Simulation summary

VCaO2H (P4/mmm) by GAM => electronic density of states near the Fermi level (within about 0.4 eV) 0.491 states/eV per atom, largest on-site spin moment 1.581 μ_B
RhSrBaH5 (Imm2) by DFT-PBEsol => m_e* 0.67 m_e
GaNbHfC (P-6m2) by DFT-HSE06 => atomic volume 15.2 Å³/atom
Ti3Ca4O10 (I4/mmm) by DFT-PBEsol => harmonic mean of the directional hole effective masses 1.257 m_e
Ru2W2NbTa3 (Pmm2) by HSE12s => electronic density of states near the Fermi level (within about 0.2 eV) 0.259 states/eV per atom
TaTi4C5 (I4/m), at 10 GPa by r²SCAN+SOC => electronic density of states near the Fermi level (within about 0.2 eV) 0.194 states/eV per atom
CdZr3C (Cmcm) by MACE-MPA-0 (machine-learned potential) => atomic volume 19.1 Å³/atom
MoZrHfO6 (Cm) by PET-OMat-S (machine-learned potential) => atomic volume 11.5 Å³/atom